| Formula | Space group | measured | Method | Result |
|---|---|---|---|---|
| β-molybdic anhydride | - | MoO3 (Pnma): Debye temperature 340 K (calorimetric, specific heat) | r2SCAN | K/μ 0.81; longitudinal acoustic velocity 4.41 km s⁻¹; sound velocity vT (shear mode) 3.01 km s⁻¹; mean sound speed 3.28 km s⁻¹; Debye temperature θD 409 K; glass limit of κ_lat 1.0 W/m·K |
| tetragonal YAlSi | I41md | - | r2SCAN | interband imaginary permittivity ε″ at 0.5 eV 72; interband imaginary permittivity ε″ at 0.75 eV 52; interband imaginary permittivity ε″ at 1 eV 41; interband imaginary permittivity ε″ at 1.25 eV 30; interband imaginary permittivity ε″ at 1.5 eV 25; interband imaginary permittivity ε″ at 2 eV 23 |
| monoclinic Pd2Pt4Au | C2/m | - | r2SCAN | stiffness matrix element C46 3.8 GPa |
| SmCu2Ge2 | I4/mmm | - | r2SCAN | worst-axis ρ0λ 17.5 ×10⁻¹⁶ Ω m² |